Simulation summary

Formula, Symmetry, Theory, Result
Mg1 Mo1 O6 Ta1, No. 102, r2SCAN+U, hole eff. mass (ab plane) 11 m₀; mh* along c 2.3 m₀
Ac2CuCoO6, C2/m, r2SCAN+U, effective mass of holes in the a direction 0.30 m₀; mh* along b 0.82 m₀; hole effective mass perpendicular to the ab plane 0.84 m₀
Ca3Mn2O8, R-3m, r2SCAN+U, hole eff. mass (ab plane) 3.3 m₀
Br8 Np1 Sr1 Tl2, No. 10, r2SCAN+rVV10, mh* at 10° from [10−1] 3.1 m₀; mh* at 16° from [101] 3.8 m₀; mh* along b 5.3 m₀
uranophane (CaU2Si2O10(OH)2·5H2O), No. 4, r²SCAN, mh* along b 0.45 m₀; effective mass of holes in the a direction 2.0 m₀
Cl8 Na2 Ni3, No. 166, r2SCAN+U, hole eff. mass (ab plane) 2.1 m₀
Pa1 Pd1 Rb1 S3, No. 63, r2SCAN+rVV10, effective mass of holes in the a direction 0.71 m₀; mh* along c 3.7 m₀; mh* along b 25 m₀
Mn1 Na1 O4 V1, No. 63, r2SCAN+U, mh* along c 13 m₀; mh* along b 43 m₀
NiSnF4, P-1, r2SCAN+U, hole mass mh at 6° off the b-axis 0.85 m₀; effective hole mass along a direction 8° from the a axis 2.0 m₀; m* of holes at 8° from the normal to (001) 8.7 m₀
I4 O1 Te9 Ti4, No. 15, r2SCAN+rVV10, mh* along b 1.7 m₀; mh* at 5° from [101] 7.4 m₀; mh* at 5° from [10−1] 12 m₀
Al1 Cs1 P2 S6 Se1, No. 5, r2SCAN+rVV10, m* of holes at 10° from the normal to (001) 2.5 m₀; effective hole mass along a direction 10° from the a axis 2.6 m₀; mh* along b 2.7 m₀
In1 La1 O3, No. 11, r²SCAN, mh* along b 1.0 m₀; hole effective mass along [101] 5.3 m₀; mh* at 5° from [10−1] 14 m₀
Cs2 F6 K1 La1, No. 14, r²SCAN, mh* along b 8.3 m₀; hole effective mass at 2° from the normal to the bc plane 8.5 m₀; effective mass of holes at 2° to the c-axis 8.8 m₀
Br1 H2 Lu1 O2, No. 11, r2SCAN+rVV10, effective mass of holes in the a direction 1.3 m₀; mh* along b 2.0 m₀; hole effective mass perpendicular to the ab plane 7.4 m₀
RbNaFe2Cl8, C2/m, r2SCAN+U+rVV10, mh* along b 3.8 m₀; hole effective mass at 2° from the normal to the bc plane 5.6 m₀; effective mass of holes at 2° to the c-axis 23 m₀
Li4YPu3S8, R-3m, r²SCAN, hole eff. mass (ab plane) 27 m₀